DFT results

CCCHCHCC adsorbed on Mo(110) by rev-vdW-DF2 (remark: this method missed its lab check) -> formation energy relative to CH4(g) and H2(g) 4.94 eV
cyclo-[C(C(C)(CH2))CHCC(C)CHCH] on Ru(10-11) by rev-vdW-DF2 (remark: this method missed its lab check) -> formation energy relative to CH4(g) and H2(g) 9.22 eV
SiN(CH3)2 adsorbed on CsCl-type RuSi(110) with Ru/Si termination by rev-vdW-DF2 (remark: this method missed its lab check) -> E_form using CH4, NH3, SiH4 and H2 gases as references 0.34 eV
fluorine substituting for oxygen in amorphous InGaZnO4 with a low density of 4.75 g/cm³, Fermi level at the conduction band edge, reference states ½F2 and ½O2, oxygen site with original nearest neighbors Ga (1.82 Å) and In (2.15, 2.16 Å) by DD-PBE0 (remark: a learned potential made the glass; not checked against measurements; one site in one model) -> defect formation energy, q = +1 0.09 eV
CH2NH2 on Al-terminated Al3Ti(110) by optB88-vdW//rev-vdW-DF2 (remark: the same calculation in rev-vdW-DF2 missed its lab check) -> formation energy referenced to gas-phase CH4, NH3 and H2 0.47 eV
single Cl-for-O substitution in an amorphous oxide with cation composition In:Ga:Zn = 1:2:1, Fermi level at the conduction band edge, reference states ½Cl2 and ½O2, oxygen site with original nearest neighbors Ga (1.86 Å) and In (2.06, 2.16 Å) by HISS (remark: a learned potential made the glass; not checked against measurements; one site in one model; may include the glass's own relaxation; the ion has left its site, so it's more like an interstitial near a neutral vacancy) -> defect formation energy, q = -1 2.37 eV
O at an interstitial site in amorphous In-Ga-Zn oxide (In:Ga:Zn = 4:1:1 at. ratio), at a site where it rests at charge 0 as a peroxide ion, with O bonded to Zn at 2.08 Å, In at 2.16 Å, and O bonded to In at 2.18 Å, In at 2.31 Å, Zn at 2.36 Å, Fermi level at the conduction band minimum, against ½O2 by r2SCAN (remark: a learned potential made the glass; not checked against measurements, and a related check on crystals missed; a single hole may be bound too weakly; one site in one model) -> defect formation energy, q = -1 0.37 eV
oxygen vacancy (V_O) in the vicinity of the Al2O3/GaN(0001) interface, 3.6 Å deep in a-Al2O3 on Ga-face GaN (0001), interface 1, 3 Al neighbours, Fermi level at the GaN valence-band maximum, chemical potential from the O2 molecule by r2SCAN (remark: one site in one model; not checked against measurements) -> formation energy (q = +1) 4.40 eV, formation energy (q = 0) 6.52 eV